Simulation summary

| compound | space group | system | theory | WF [eV] |
|---|---|---|---|---|
| Sc$_{5}$PdGa$_{4}$ (110) surface | P4/mmm | 7.0 Å slab | WC | 3.62 |